Simulation summary

| Crystal | System | Method | Remark | Vertical CTL from q = +1 to q = 0 with respect to the Si₀.₅Ge₀.₅ VBM [eV] | Lattice relaxation energy following the vertical +1 → 0 transition [eV] | Offset ΔQ of the potential energy minima in the configuration coordinate diagram, +1/0 [amu^½ Å] |
|---|---|---|---|---|---|---|
| Si monovacancy in the vicinity of the Si₀.₅Ge₀.₅(001)/SiO₂ interface with Si₀.₅Ge₀.₅ biaxially strained to the Si lattice parameter | Si₀.₅Ge₀.₅ side of interface 1, d = 4.9 Å, NN = 2 Ge + 2 Si | HSE | one site in one model; one charge is only metastable; a nearby site is lower; a lower state of another sort isn't counted; a broken-symmetry spin state; this method missed its lab check | -0.09 | 0.27 | 3.7 |